Computed values

| Formula | Case | Theory | Remark | Result |
|---|---|---|---|---|
| a free-standing (111) film of 4 cation layers cut from cubic (Fm-3m) HfO2 | bare, held to its symmetry | HSE06 on r2SCAN+rVV10 geometries | this method missed its lab check; keeps its phase only while its symmetry is held; the k-mesh can miss a band edge | ionization energy (IE) from the bulk VBM to the mean vacuum level of the two faces 7.83 eV |
| H-saturated Si0.5Ge0.5(100)-(2×1) with one H per dimerized surface atom | band of the antisymmetric C-H stretch of CH3 bonded to N (the higher in wavenumber of 2 such; 3 modes per cell) at the reacting site after the step Si-H* + Hf(NMe2)4 → Si-Hf(NMe2)3* + HNMe2, lateral cell size 1.2 nm² | PBEsol | not checked against measurements; one random arrangement of the alloy; the product may have lower forms | infrared band strength per cell for out-of-plane polarisation 3.2 km/mol |
| polar orthorhombic (Pca21) Hf0.5Zr0.5O2 with Ge on 3.12% of the cation sites | stress-free, one quasi-random Zr16Hf15GeO64 cell, single domain, axis 1 the long one and 3 along the polarization as counted from fluorite | HSE06 | not checked against measurements | e33 -1.47 C/m²; e31 -2.25 C/m²; e32 -1.63 C/m²; e15 -0.41 C/m²; e24 0.69 C/m² |
| the gas-phase dissociative ionization e⁻ + MeOCH2CH2OMe → CH3OCH2CH2O⁺ (as loosely held pieces) + CH3 + 2 e⁻ | parent molecule: 1,2-dimethoxyethane | r2SCAN-D4//ωB97X-D3(BJ) | - | thermochemical threshold at 0 K 9.23 eV |
| SiF* → F* + Si* on the Si-terminated (10-12) surface of TaSi2 | - | harmonic transition-state theory on rev-vdW-DF2 | this method missed its lab check on barriers; the surface itself rearranges; the barrier may be too low, as DFT didn't follow the whole path; a much lower path may exist | 200 °C forward rate constant, log10(k/s⁻¹) 0.4; 300 °C forward rate constant, log10(k/s⁻¹) 2.6; 400 °C forward rate constant, log10(k/s⁻¹) 4.1; 300 °C reverse rate constant per site at unit coverages, log10(k/s⁻¹) 4.5 |
| PtSi(s) formation via Pt(CH2CHCH2)2(g) + 1/3 Si3H8(g) → PtSi(s) + 2 CH3CHCH2(g) + 1/3 H2(g) | - | RPBE//rev-vdW-DF2 | this method missed its lab check, putting depositions too far uphill | electronic energy change of the reaction, ΔE -3.06 eV; thermodynamic driving force as ΔG of reaction at 200 °C, each gas at 1 bar -3.69 eV; thermodynamic driving force as ΔG of reaction at 300 °C, each gas at 1 bar -3.84 eV; thermodynamic driving force as ΔG of reaction at 400 °C, each gas at 1 bar -3.99 eV |
| low-density amorphous structure of InGaZnO4 at 4.75 grams per cubic centimetre | O atom (bonded to 2 In, 1 Ga and 1 Zn at 1.95 to 2.29 Å), non-defective cell, melt-quench realization 4 | LAK on r2SCAN geometries | such values missed their lab check; a learned potential made the glass | nuclear quadrupole coupling constant C_Q of ¹⁷O 3.08 MHz |
| gaseous Mo(NtBu)2(NH2)⁻ | anion of: amidobis(tert-butylimido)molybdenum | ωB97M-V//ωB97X-D3(BJ) | - | spin multiplicity of the lowest electronic state 1 |
| surface reaction CNH2(ads) → NH2(ads) + C(ads) on aluminum-terminated γ-TiAl(110) | - | rev-vdW-DF2 | - | d(C–N) at the transition state for the bond being cleaved 2.12 Å; magnitude of the imaginary frequency at the transition state in the rigid-slab approximation 288 cm⁻¹; q_ads(TS), net Bader charge -2.37 e; ΔE_ZPE‡ for the forward reaction -0.08 eV |
| 6-cation-layer rutile (P42/mnm) TiO2(101) slab in vacuum | 7 adsorbed H2O per face in a 2×1 cell (50 Å²) | one-shot HSE06 on r2SCAN+rVV10 orbitals and geometries | not checked against measurements; some molecules are loosely bound and turn easily; sensitive to the arrangement of H; the k-mesh can miss a band edge | depth of the valence band maximum below the higher of the two surface vacuum levels 7.63 eV; IE (lower-E_vac face) 7.51 eV |
| the aqueous equilibrium [Pt(H2O)4]²⁺ + CH2N5⁻ ⇌ [Pt(CH3N5)(OH)(H2O)2]⁺ + H2O | ligand, in any protonation state: 5-aminotetrazolate | LC-ωPBE-D3(BJ)/SMD//B3LYP-D4 with no outer waters | the same calculation in ωB97M-V/SMD missed its lab check; the method's mean absolute error on like measurements is 8.8 log units | common logarithm of the equilibrium binding constant at 25 °C 23.8 |
| bare RuAl(110) | surface Ru atom (bonded to H, 6 Al and 4 Ru; level with the adsorbate-free surface's top heavy atom; one of 2 alike) beside reacted SiH2Cl2 (split into ClSi (on Ru), 2 × H (on Ru) and Cl (on Al and Ru)), coverage 1.00 per nm² | r2SCAN on r2SCAN+rVV10 geometries | other products may be lower | Bader charge on Ru in the ground state -1.63 e; Ru Bader charge (core-hole state, incl. hole charge) -1.49 e |